Calculated properties

Formula & Symmetry & System & Functional & N height above the topmost atom of the film [angstrom] & d$_{min}$(N_ads–Co) [angstrom] \\
\hline
hexagonal cobalt metal & P6$_{3}$/mmc, No. 194 & freestanding 1.19 nm thick membrane with (0001) surface orientation, made, 6-atomic-layer slab, ordered N adsorption on the top side at a coverage of 9.6 × 10¹⁴ atoms/cm² & PBEsol & 0.97 & 1.73 \\